Computed values

Calculations on an F atom (bonded to 2 Zn of the surface) of reacted ClF3 (split into ClF2 (on O and Zn) and F (on Zn)) on fluorinated ZnO(101̄0) (wurtzite) with F at 11.9 per nm² (surface concentration Γ = 0.75 nm⁻²) with HSE06 ΔSCF on r2SCAN+rVV10 geometries (remark: not checked against measurements; the surface is metastable, as it has a lower form; other products may be lower) yield a core-level F 1s binding-energy shift (relative to F bonded to Cl in gaseous ClF3, a mean over 3 such atoms) of -1.82 eV.
Calculations on an F atom (bonded to C; F-C 1.32 Å; one of 3 alike) of intact adsorbed hexafluoroacetylacetone (enol) on clean β-Ga₂O₃(010) surface (surface concentration Γ = 0.73 nm⁻²) with PBEsol ΔSCF on r2SCAN+rVV10 geometries (remark: not checked against measurements; the surface is metastable, as it has a lower form; at best metastable, as a reacted form is lower; a bond of the surface opens) yield a core-level F 1s binding-energy shift (relative to F bonded to C in gaseous Hhfac, a mean over 3 such atoms) of -0.12 eV.
Calculations on an F atom (in F4S, which has no bond to the surface; bonded to S; accepting an H bond from N; one of 2 alike) of reacted SF6 (split into F4S (with no bond to the surface) and 2 × F (on Si)) on silicon (100) surface (2×1) whose dimers each carry one hydrogen atom and one NH₂ group, with all the groups on the same side of the row (surface concentration Γ = 0.85 nm⁻²) with HSE06 ΔSCF on r2SCAN+rVV10 geometries (remark: not checked against measurements; other products may be lower) yield a core-level F 1s binding-energy shift (relative to F bonded to S in gaseous SF6) of -4.59 eV.
With PBEsol ΔSCF on r2SCAN+rVV10 geometries, we obtain for an F atom (bonded to Si of the surface; F-surface Si 1.65 Å) of reacted SF6 (split into F4S (with no bond to the surface) and 2 × F (on Si)) on Si0.5Ge0.5(100), with OH on each dimer's Si and H on its Ge, on alternate sides of the row (coverage 0.82 per nm²) (remark: not checked against measurements; one random arrangement of the alloy; other products may be lower) a core-level F 1s binding-energy shift (relative to F bonded to S in gaseous SF6) of -4.70 eV.
Calculations on an F atom (in C2H6FSi; bonded to Si, and to Mo of the surface) of reacted SiMe3F (split into C2H6FSi (on Mo) and CH3 (on Mo)) on pristine molybdenum (110) substrate (surface concentration Γ = 0.89 nm⁻²) with PBEsol ΔSCF on r2SCAN+rVV10 geometries (remark: not checked against measurements; other products may be lower) yield a core-level F 1s binding-energy shift (relative to F bonded to Si in gaseous SiMe3F, after adding the adsorbate-free surface's work function) of -1.58 eV.
Calculations on an F atom (bonded to Al of the surface) of reacted SF4 (split into FS (on Ru), F (on Al) and 2 × F (on Al and Ru)) on pristine RuAl(110) (surface concentration Γ = 1.00 nm⁻²) with PBEsol ΔSCF on r2SCAN+rVV10 geometries (remark: not checked against measurements; other products may be lower) yield a core-level F 1s binding-energy shift (relative to F bonded to S in gaseous SF4, a mean over 4 such atoms, after adding the adsorbate-free surface's work function) of -5.01 eV.
Calculations on an F atom (bonded to Ta; one of 2 alike) of intact adsorbed TaF5 on clean (0001) face of Al₂O₃ in the alpha phase (surface concentration Γ = 0.73 nm⁻²) with HSE06 ΔSCF on r2SCAN+rVV10 geometries (remark: not checked against measurements) yield a core-level F 1s binding-energy shift (relative to F bonded to Ta in gaseous TaF5, a mean over 5 such atoms) of -3.30 eV.
With HSE06 ΔSCF on r2SCAN+rVV10 geometries, we obtain for an F atom (bonded to Mo; one of 6 alike) of intact adsorbed MoF6 on amorphous SiO₂ slab with 2.1 –OSiMe3/nm² and 2.1 OH/nm² on its surface (surface concentration Γ = 0.69 nm⁻²) (remark: not checked against measurements; one small patch, and a learned potential made the glass; the surface is metastable, as it has a lower form; at best metastable, as a reacted form is lower; less sure, as electrons probably drifted into a level that the hole pulls down) a core-level F 1s binding-energy shift (relative to F bonded to Mo in gaseous MoF6) of -2.25 eV.
With HSE06 ΔSCF on r2SCAN+rVV10 geometries, we obtain for an F atom (bonded to Hf of the surface) of reacted MoF6 (split into F5Mo (on Hf and O) and F (on Hf)) on (001) facet of monoclinic-phase HfO₂, fluorinated to 7.6 bridging F per nm² (surface concentration Γ = 0.95 nm⁻²) (remark: not checked against measurements; one of several forms of this termination; the surface is metastable, as it has a lower form; other products may be lower) a core-level F 1s binding-energy shift (relative to F bonded to Mo in gaseous MoF6) of -3.33 eV.
Calculations on an F atom (in C5HF6O2, which has no bond to the surface; bonded to C; one of 6 alike) of reacted hexafluoroacetylacetone (enol) (split into C5HF6O2 (with no bond to the surface) and H (on N)) on amorphous Si₃N₄ with NH₂ and NH surface densities of 4.3 and 4.3 nm⁻², respectively (surface concentration Γ = 0.86 nm⁻²) with PBEsol ΔSCF on r2SCAN+rVV10 geometries (remark: not checked against measurements; one small patch, and a learned potential made the glass; the surface is metastable, as it has a lower form; other products may be lower) yield a core-level F 1s binding-energy shift (relative to F bonded to C in gaseous Hhfac, a mean over 6 such atoms) of -2.36 eV.
Calculations on an F atom (bonded to 3 Cu of the surface; one of 3 alike) of reacted BrF3 (split into Br (on Cu) and 3 × F (on Cu)) on pristine copper (111) substrate (surface concentration Γ = 1.14 nm⁻²) with PBEsol ΔSCF on r2SCAN+rVV10 geometries (remark: not checked against measurements; other products may be lower) yield a core-level F 1s binding-energy shift (relative to F bonded to Br in gaseous BrF3, a mean over 3 such atoms, after adding the adsorbate-free surface's work function) of -4.55 eV.
With PBEsol ΔSCF on r2SCAN+rVV10 geometries, we obtain for an F atom (bonded to C; accepting an H bond from O; one of 2 alike) of intact adsorbed CF2 on (111) facet of MgO, hydroxylated to 13.1 bridging OH per nm² (surface concentration Γ = 1.09 nm⁻²) (remark: not checked against measurements; at best metastable, as a reacted form is lower) a core-level F 1s binding-energy shift (relative to F bonded to C in gaseous CF2) of -6.53 eV.